Simulation summary

Within r²SCAN, orthorhombic BaSrNi₂ in Amm2 is found to have an average net Bader charge per Ba atom of 0.98 e, an average net Bader charge per Sr atom of 1.19 e and an average net Bader charge per Ni atom of -1.09 e. cubic TiTaCrIr in F-43m was studied in r²SCAN, where its cell volume per atom equals 15 A^3/atom. Within r²SCAN, Co4AlSe8 in F-43m is found to have an average net Bader charge per Co atom of 0.59 e, an average net Bader charge per Al atom of 2.18 e and an average net Bader charge per Se atom of -0.57 e. tetragonal CsGeIBr₂ in P4/mmm was studied in r2SCAN + spin-orbit coupling, where its spin splitting ΔE_VB equals 0.00 meV, its valence-band spin-splitting constant equals 0.00 eV Å, its CB split-off energy equals 0.20 eV, its energy separation of the spin-split conduction bands equals 0.00 meV and its spin-splitting strength α in the conduction band equals 0.00 eV Å. monoclinic AgAs₂O₆ in C2/m was studied in r²SCAN, where its hole effective mass at 16° from [10−1] equals 0.73 m_e and its b-axis hole effective mass equals 0.99 m_e. tetragonal Ca₅Cu₂Sn in I4/mcm was studied in r²SCAN, where its electric field gradient V_zz at Cu equals 0.98 ×10²¹ V/m², its η_Q(Cu) equals 0.91, its magnitude of C_Q(Cu) equals 5.22 MHz, its highest-frequency Cu NQR line equals 2.95 MHz, its electric field gradient V_zz at Sn equals 2.99 ×10²¹ V/m² and its η_Q(Sn) equals 0.00. Within r²SCAN, La3InB in Pm-3m is found to have a dip position in the reflection spectrum of 520 nm and a reflectance at the dip of 49 %. Within r2SCAN shifted to the HSE06 gap, monoclinic SrP₂TeO₈ in P2₁/c is found to have a direct absorption onset at α = 1 μm⁻¹ of 5.95 eV, a theoretical absorption onset relative to the band gap of 0.14 eV, a direct absorption onset at α = 10 μm⁻¹ of 6.26 eV, an α_dir(589 nm) of 0.00 per μm and a photovoltaic efficiency limit of a 0.5 μm film from direct optical transitions of 0.0 %. Within r²SCAN, CeNiSn in Pnma is found to have an electron occupation of the 5d subshell per cerium atom of 2.4, a Ce 5d-band center vs. E_F (occupied states) of -2.23 eV, an electron occupation of the 4f subshell per cerium atom of 1.1, a Ce 4f-band center vs. E_F (occupied states) of -0.37 eV, an electron occupation of the 3d subshell per nickel atom of 8.9 and a Ni 3d-band center vs. E_F (occupied states) of -1.65 eV. orthorhombic Y₂ScRh in Imm2 was studied in r²SCAN (remark: metallic, and in good metals electrons carry most of the heat), where its B/G equals 1.80, its compressional wave velocity equals 4.41 km s⁻¹, its S-wave velocity V_S equals 2.49 km s⁻¹, its average speed of sound equals 2.77 km s⁻¹, its Θ_D equals 284 K and its minimum lattice thermal conductivity equals 0.62 W/m·K. Within r²SCAN, tetragonal Fe₄CoPt₃ in I4/mmm is found to have a plasma frequency ω_p of 5.88 eV, an rms electron group velocity at E_F of 4.54 ×10⁵ m/s, a ρ_0 × λ of 8.83 ×10⁻¹⁶ Ω m², an ω_p,min of 5.51 eV, a highest plasma frequency ω_p in any direction of 6.06 eV and a best-axis ρλ of 7.52 ×10⁻¹⁶ Ω m². Sc6Sn2B in Fm-3m was studied in r²SCAN, where its Curie temperature equals 165 K, its T_MF equals 216 K, its paramagnetic Curie–Weiss temperature equals 180 K and its bandwidth of the spin-wave dispersion equals 869 meV. Within r2SCAN + spin-orbit coupling, NaMg4Os2H13 in P63/mmc is found to have a spin splitting ΔE_VB of 0.00 meV, a valence-band spin-splitting constant of 0.00 eV Å, an energy separation of the spin-split conduction bands of 0.00 meV and a spin-splitting strength α in the conduction band of 0.00 eV Å. orthorhombic CaLa₃Sn₂ in Ibam was studied in r²SCAN, where its shear modulus equals 26.5 GPa, its E equals 66.4 GPa, its Poisson coefficient equals 0.25, its ρ_calc equals 5.65 g cm⁻³, its inverse volume compressibility equals 44.3 GPa and its universal anisotropy index (5G_V/G_R + K_V/K_R − 6) equals 0.40. monoclinic Ag₃ZrF₇ in Cm was studied in r²SCAN, where its energy spacing of the two uppermost valence bands equals 0.01 eV. Within r2SCAN+U, CsUI6 in R-3 is found to have an electric field gradient V_zz at Cs of -2.41 ×10²¹ V/m², a η_Q(Cs) of 0.01, a magnitude of C_Q(Cs) of 0.200 MHz, a highest-frequency Cs NQR line of 0.043 MHz, an electric field gradient V_zz at I of 19.7 ×10²¹ V/m² and a η_Q(I) of 0.24. hexagonal Co₂Ta₉S₆ in P-62m was studied in r2SCAN + spin-orbit coupling, where its anisotropy constant K equals 0.28 MJ/m³ and its magnetic anisotropy ΔE equals 0.26 meV per magnetic atom. Ca4SiN4 in P-1 was studied in r²SCAN, where its B/G equals 2.26, its compressional wave velocity equals 7.15 km s⁻¹, its S-wave velocity V_S equals 3.78 km s⁻¹, its average speed of sound equals 4.22 km s⁻¹, its Θ_D equals 516 K and its minimum lattice thermal conductivity equals 1.4 W/m·K. Within r2SCAN+rVV10, monoclinic KZnGaBr₄ in P2₁/m is found to have a [101] hole mass of 1.5 m_e, a hole effective mass at 13° from [10−1] of 1.7 m_e and a b-axis hole effective mass of 1.8 m_e. Ba2Pd4ZnGa3 in P-4m2 was studied in r²SCAN, where its Re ε_r at 633 nm wavelength equals -8.2 and its optical dielectric constant (imaginary part, 633 nm) equals 11. Within r²SCAN, the 237Np Mössbauer spectrum of Na3UNp2S6 in C2/m is found to have an isomer shift (IS) at the Np site relative to NpAl₂ of 24 mm/s. tetragonal Zr₂Ti₅Co₂Zn in P4/mbm was studied in r²SCAN, where its average net Bader charge per Zr atom equals 0.59 e, its average net Bader charge per Ti atom equals 0.92 e, its average net Bader charge per Co atom equals -2.15 e and its average net Bader charge per Zn atom equals -1.49 e. monoclinic CrPd₄Au in C2/m was studied in r²SCAN, where its elastic modulus c46 equals -27.0 GPa. pyroxene CaCoGe₂O₆ was studied in r2SCAN+U, where its average net Bader charge per Ca atom equals 1.64 e, its average net Bader charge per Co atom equals 1.45 e, its average net Bader charge per Ge atom equals 2.44 e and its average net Bader charge per O atom equals -1.33 e.